| Formula | Space group | System | Theory | Remark | Result |
|---|---|---|---|---|---|
| gas-phase dissociative ionization e⁻ + HfF3(NMe2) → HfF3⁺ + NMe2 + 2 e⁻ | - | - | CCSD(T)//ωB97X-D3(BJ) | not checked against measurements | thermochemical threshold at 0 K 12.19 eV |
| gas-phase dissociative electron attachment e⁻ + Ti(C5Me5)(OMe)2 → Ti(OMe)2 + C5Me5⁻ | - | - | PBE0-D3(BJ)//ωB97X-D3(BJ) | not checked against measurements | thermochemical threshold at 0 K 2.61 eV |
| InGaZnO4 | P2/m | Hg on Ga's site, with its cations ordered, net spin 1 μB at charge 0 and 0 μB at charge -1 | DD-r2SCAN | such values missed their lab check | classical (Franck-Condon) emission energy for radiative electron capture at charge 0 1.55 eV; vertical photoionisation energy for electron release from charge state -1 3.24 eV; vertical PL energy, valence band hole captured by the defect at q = -1 0.84 eV; vertical photoionization energy for hole emission from charge state 0 2.53 eV |
| 4H-SiC | - | carbon–silicon divacancy, 4H polytype, charge +1, spin 3/2, on the hexagonal site of C and the hexagonal site of Si, about C3v symmetry, nucleus: Si with 4 C at 1.84 to 1.90 Å, 1.84 Å from the atom with the most spin, mean of 6 alike | HSE06 | a state with opposed spins is lower; not HSE06's ground state; the isotropic part lacks core polarization | ²⁹Si isotropic hf coupling (A_xx + A_yy + A_zz)/3 10.9 MHz; A_dip(²⁹Si) (A∥ = A_iso + 2A_dip) 0.21 MHz |